Calculated properties

| Compound | System | Functional | Remark | Core-level W 4f7/2 binding energy (from the Fermi level, calibrated to one measured line) [eV] | Core-level W 4f7/2 binding-energy shift (relative to the substrate's own line) [eV] |
|---|---|---|---|---|---|
| adsorbate-free W (110) facet | surface W atom (bonded to 2 H and 10 W; 0.1 Å above the adsorbate-free surface's top heavy atom) beside intact adsorbed H2, coverage 0.88 per nm² | PBEsol ΔSCF on r2SCAN+rVV10 geometries | its lab check passed, but had no case like this; partly dissociated, with a bond stretched by over 18%; at best metastable, as a reacted form is lower | 31.02 | -0.38 |